Simulation summary

* SiSiSi on Ru(10-15): rev-vdW-DF2 (remark: an adsorbate's atoms are at most weakly bonded to each other; some starts fell apart, so it may be short-lived) nearest surface Ru distance from adsorbate Si 2.40 Å, Si–Si bond length in the adsorbate 2.82 Å
* electron-impact ion-pair formation from gas-phase AlH(AsH3) producing AlH⁻ and AsH3⁺: r2SCAN-D4//ωB97X-D3(BJ) (remark: not checked against measurements; the neutral has a lower form) thermochemical reaction threshold ΔE(0 K) 9.56 eV